Computed values

- Mo3S3SeTe2 (#8), nanosheet, 2 layers: HSE12s theoretical lowest direct band-gap energy E_dir 0.923 eV, directional harmonic mean hole mass ⟨1/mh*⟩⁻¹ 0.728 m₀
- RbKC2O2 (#63): SCAN (remark: doubtful: it includes the strain energy of another functional's geometry) ΔHf -0.97 eV/atom
- Sc4Rh2CuZn (#166), neutral V_Zn defect, 32-atom cell: BLYP density of electronic states g(E) within roughly 0.4 eV on either side of the Fermi level 0.702 states/eV per atom
- BiAs3Se6 (P21/m), (010) surface, 5.7 Å film: PBEsol surface energy σ 0.40 J m⁻²
- BaSi2TeO8 (#12): HSE06 theoretical max. energy gap near EF 4.623 eV, theoretical ε(lowest unoccupied) − ε(highest occupied) 4.623 eV
- FeNi2 (P-62m), (10-10) surface, 11.7 Å film: HSE06 (remark: doubtful: the cells may be in different spin or electronic states, so their differences needn't come from the stated change) total magnetic moment per atom 1.55 μ_B/atom
- BaIrGeO6 (P312), (11-20) surface, 7.7 Å film: r²SCAN (remark: not the ground state) ionization potential (IP) 6.26 eV
- Au3Sb2 (P21/c), neutral Sb interstitial, 30-atom cell, Sb-rich: PET-MAD-S 1.6 (machine-learned potential) (remark: doubtful: the cell, or its vacuum, may be too small for this result) E_form 2.34 eV
- SrScPO (#26), Cl_O defect, 1 in 8: HSE06 substitution energy E_sub 3.82 eV
- titanous chloride (TiCl3), nanosheet: PBEsol theoretical Eg 0.00 eV
- In3Ga5P8 (Fmm2), Ge substituting for Ga (site 1 of 4), 1 in 10: r²SCAN lattice parameter along the a axis 7.946 Å, lattice parameter b 7.970 Å, cell parameter along the c axis 22.58 Å, doped-site bond distance d_avg, averaged over the 4 nearest neighbours 2.410 Å, change in cell volume per atom 0.853 %
- HfTi3Nb2N6 (P4/mmm), Zr substituting for Hf, 1 in 4: HSE06 density of electronic states g(E) within roughly 0.4 eV on either side of the Fermi level 0.335 states/eV per atom